Calculated properties

Compound; Symmetry; System; Functional; Remark; Result
oxygen interstitial near the heterointerface of an amorphous HfO2 film on amorphous InGa3Zn2O8; -; 5.9 Å into the amorphous InGa3Zn2O8 from interface 1, bonded to 1 Ga + 1 O + 1 Zn at charge 0, bonded to 3 Ga at charge -2; HSE06; "one site in one model; a metastable level; the glass itself may hold the carrier; the defect moves or rebonds away from this site; its depth differs with its charge; this method missed its lab check; includes rebonding"; mass-weighted atomic displacement on charge capture or emission, ΔQ (0/-1) 16.9 amu^½ Å
AsGa; -; Pd_Ga center, spin magnetic moments of 2 and 3 μB in charge states +1 and 0, respectively; DD-r2SCAN; the spin is unsure; "mass-weighted structural difference ΔQ = (Σ mi ΔR_i²)^½ between charge states +1 and 0 1.48 amu^½ Å; ΔR_max between charge states +1 and 0 0.05 Å"
4H-CSi; P63mc; C_i–O_i, net spin moment: 0 μB for charge 0, 1 μB for charge -1, metastable defect configuration for charge 0; DD-r2SCAN; -; "mass-weighted structural difference ΔQ = (Σ mi ΔR_i²)^½ between charge states 0 and -1 0.76 amu^½ Å; ΔR_max between charge states 0 and -1 0.06 Å"
anatase O2Ti; -; Fe_Ti center, spin magnetic moments of 4 and 5 μB in charge states 0 and -1, respectively; DD-r2SCAN; -; "mass-weighted structural difference ΔQ = (Σ mi ΔR_i²)^½ between charge states 0 and -1 2.09 amu^½ Å; ΔR_max between charge states 0 and -1 0.21 Å"
cubic O3Sc2; -; Zr_Sc center, 6-fold O-coordinated Sc site, mean distance 2.12 Å, total magnetic moment 0 μB for q = +1 and 1 μB for q = 0; HISS; one charge is never the lowest (negative U); "mass-weighted structural difference ΔQ = (Σ mi ΔR_i²)^½ between charge states +1 and 0 2.41 amu^½ Å; ΔR_max between charge states +1 and 0 0.17 Å"
alpha-Al2O3; R-3c; F on O's site next to a vacancy of O, net spin 0 μB at charge -1 and 1 μB at charge -2; r²SCAN; the same atoms are lower as another defect; "mass-weighted structural difference ΔQ = (Σ mi ΔR_i²)^½ between charge states -1 and -2 1.86 amu^½ Å; ΔR_max between charge states -1 and -2 0.21 Å"
zinc-blende BN; -; N_B center, spin magnetic moments of 1 and 0 μB in charge states +1 and 0, respectively; HSE06; -; "mass-weighted structural difference ΔQ = (Σ mi ΔR_i²)^½ between charge states +1 and 0 0.98 amu^½ Å; ΔR_max between charge states +1 and 0 0.23 Å"
beta-N4Si3; -; H_i–H_i, net spin moment: 1 μB for charge -1, 0 μB for charge -2, metastable defect configuration for charge -2; HSE06; "one charge is never the lowest (negative U); the pair isn't bound at some charges"; "mass-weighted structural difference ΔQ = (Σ mi ΔR_i²)^½ between charge states -1 and -2 2.58 amu^½ Å; ΔR_max between charge states -1 and -2 0.27 Å"
AlN; -; Al_N center, spin magnetic moments of 2 and 1 μB in charge states 0 and -1, respectively; r²SCAN; -; "mass-weighted structural difference ΔQ = (Σ mi ΔR_i²)^½ between charge states 0 and -1 1.55 amu^½ Å; ΔR_max between charge states 0 and -1 0.12 Å"
monoclinic O2Zr; -; N_O center, O site type: 3 × Zr at mean 2.09 Å, spin polarization 1 μB at q = +2 and 0 μB at q = +1, metastable minimum used for q = +1; HISS; "it has rearranged away from the named sites; one charge is never the lowest (negative U)"; "mass-weighted structural difference ΔQ = (Σ mi ΔR_i²)^½ between charge states +2 and +1 4.05 amu^½ Å; ΔR_max between charge states +2 and +1 0.47 Å"
GaInO4Zn; P2/m; W_In–O_i, cations ordered, In site, first shell of 6 O with mean distance 2.19 Å, m_tot = 1 μB at q = +2 and 0 μB at q = +1, metastable (not lowest-energy) state at q = +2; r²SCAN; "one charge is never the lowest (negative U); one charge would lose its carrier to a band"; "mass-weighted structural difference ΔQ = (Σ mi ΔR_i²)^½ between charge states +2 and +1 5.21 amu^½ Å; ΔR_max between charge states +2 and +1 0.33 Å"
diamond cubic Si; Fd-3m; Pt on Si's site next to interstitial Li, net spin 1 μB at charge 0 and 2 μB at charge -1; HISS; the spin is unsure; "mass-weighted structural difference ΔQ = (Σ mi ΔR_i²)^½ between charge states 0 and -1 1.47 amu^½ Å; ΔR_max between charge states 0 and -1 0.09 Å"
α-quartz GeO2; -; S_O center, spin magnetic moments of 1 and 0 μB in charge states +1 and 0, respectively; HSE06; the same atoms are lower as another defect; "mass-weighted structural difference ΔQ = (Σ mi ΔR_i²)^½ between charge states +1 and 0 2.49 amu^½ Å; ΔR_max between charge states +1 and 0 0.14 Å"
HfO4Zr; Pc; Sc_Hf–V_O, on the O sublattice with 2 Hf and 2 Zr neighbours, average bond length 2.19 Å, total magnetization 1 μB for q = 0 and 0 μB for q = -1, in a metastable structure at q = 0; r²SCAN; -; "mass-weighted structural difference ΔQ = (Σ mi ΔR_i²)^½ between charge states 0 and -1 2.31 amu^½ Å; ΔR_max between charge states 0 and -1 0.11 Å"
interstitial hydrogen close to the interface between Al2SiO5 and GaN(0001); -; a-Al2SiO5/GaN(000-1) (N face) interface 2, 2.8 Å into the a-Al2SiO5, 1 O bonded at q = +1, 1 Al bonded at q = -1; HSE06; "one site in one model; one charge is only metastable; its depth differs with its charge; this method missed its lab check; includes rebonding"; mass-weighted atomic displacement on charge capture or emission, ΔQ (+1/0) 11.1 amu^½ Å
quartz (O2Si); P3221; V_O–V_O, net spin moment: 1 μB for charge +1, 0 μB for charge 0, metastable defect configuration for charge 0; HISS; one charge is never the lowest (negative U); "mass-weighted structural difference ΔQ = (Σ mi ΔR_i²)^½ between charge states +1 and 0 2.31 amu^½ Å; ΔR_max between charge states +1 and 0 0.36 Å"
O interstitial near the amorphous HfO2/monolayer MoS2 interface; -; 0.2 Å into the monolayer MoS2 from interface 2, bonded to 1 Hf + 1 S at charge 0, bonded to 1 H + 2 Hf at charge -2; HSE06+D3(BJ); "one site in one model; a metastable level; the defect moves or rebonds away from this site; its depth differs with its charge; this method missed its lab check; includes rebonding"; mass-weighted atomic displacement on charge capture or emission, ΔQ (-1/-2) 20.3 amu^½ Å
zinc-blende GaP; F-43m; vacancy of Ga, net spin 3 μB at charge 0 and 2 μB at charge -1; HSE06; the spin is unsure; "mass-weighted structural difference ΔQ = (Σ mi ΔR_i²)^½ between charge states 0 and -1 2.98 amu^½ Å; ΔR_max between charge states 0 and -1 0.23 Å"
MgO; -; Zn_Mg center, spin magnetic moments of 1 and 0 μB in charge states +1 and 0, respectively; HSE06; -; "mass-weighted structural difference ΔQ = (Σ mi ΔR_i²)^½ between charge states +1 and 0 1.04 amu^½ Å; ΔR_max between charge states +1 and 0 0.09 Å"
cassiterite (SnO2); -; Re on Sn's site, net spin 2 μB at charge +1 and 3 μB at charge 0; r²SCAN; one charge would lose its carrier to a band; "mass-weighted structural difference ΔQ = (Σ mi ΔR_i²)^½ between charge states +1 and 0 1.21 amu^½ Å; ΔR_max between charge states +1 and 0 0.08 Å"
ferroelectric orthorhombic HfO2; -; La_Hf center, spin magnetic moments of 1 and 0 μB in charge states 0 and -1, respectively; DD-r2SCAN; the same atoms are lower as another defect; "mass-weighted structural difference ΔQ = (Σ mi ΔR_i²)^½ between charge states 0 and -1 3.24 amu^½ Å; ΔR_max between charge states 0 and -1 0.24 Å"
zinc-blende GeSi; -; Ir_Si center, ordered alloy, total magnetic moment 1 μB for q = 0 and 0 μB for q = -1; HISS; "the same atoms are lower as another defect; the spin is unsure"; "mass-weighted structural difference ΔQ = (Σ mi ΔR_i²)^½ between charge states 0 and -1 3.25 amu^½ Å; ΔR_max between charge states 0 and -1 0.15 Å"
hexagonal La2O3; P-3m1; Cu on La's site, net spin 2 μB at charge +2 and 1 μB at charge +1; DD-r2SCAN; "it has rearranged away from the named sites; the same atoms are lower as another defect"; "mass-weighted structural difference ΔQ = (Σ mi ΔR_i²)^½ between charge states +2 and +1 3.68 amu^½ Å; ΔR_max between charge states +2 and +1 0.18 Å"
Zn substituting for Al near the a-Al2O3/a-InGaZnO4 interface; -; z = 0.4 Å into a-Al2O3 (z = 0 at interface 2), bonding neighbors: 4 O; HSE06; "one site in one model; involves a charge at which the stack's own anions bond to each other; this method missed its lab check; includes rebonding"; mass-weighted atomic displacement on charge capture or emission, ΔQ (+1/-1) 17.1 amu^½ Å
oxygen interstitial near the heterointerface of an amorphous ZrO2 film on amorphous Al2O3; -; within the a-Al2O3 film, 1.5 Å away from interface no. 1, (1 Al, 3 Zr)-coordinated at net charge +2, (3 Al, 1 Zr)-coordinated at net charge -2; HSE06; "one site in one model; includes a wider rearrangement of the stack; not converged with the cell's size; this method missed its lab check; includes rebonding"; mass-weighted atomic displacement on charge capture or emission, ΔQ (0/-2) 21.4 amu^½ Å
zinc-blende SZn; -; V_Zn center, spin magnetic moments of 0 and 1 μB in charge states 0 and -1, respectively; HSE06; one charge is never the lowest (negative U); "mass-weighted structural difference ΔQ = (Σ mi ΔR_i²)^½ between charge states 0 and -1 10.08 amu^½ Å; ΔR_max between charge states 0 and -1 0.93 Å"
GaN; -; Mn_Ga–H_i, spin magnetic moments of 3 and 4 μB in charge states +2 and +1, respectively; r²SCAN; the pair isn't bound at some charges; "mass-weighted structural difference ΔQ = (Σ mi ΔR_i²)^½ between charge states +2 and +1 1.68 amu^½ Å; ΔR_max between charge states +2 and +1 0.13 Å"
bixbyite O3Y2; -; V_Y center, Y site type: 6 × O at mean 2.28 Å, spin polarization 0 μB at q = -1 and 1 μB at q = -2, metastable minimum used for q = -1; HISS; "one charge is never the lowest (negative U); a lower electronic state was found; one charge would lose its carrier to a band"; "mass-weighted structural difference ΔQ = (Σ mi ΔR_i²)^½ between charge states -1 and -2 2.62 amu^½ Å; ΔR_max between charge states -1 and -2 0.16 Å"
bromellite (BeO); -; B_Be center, net spin moment: 0 μB for charge -3, 1 μB for charge -4, metastable defect configuration for charge -3; HISS; "the same atoms are lower as another defect; an unsure charge correction"; "mass-weighted structural difference ΔQ = (Σ mi ΔR_i²)^½ between charge states -3 and -4 2.10 amu^½ Å; ΔR_max between charge states -3 and -4 0.52 Å"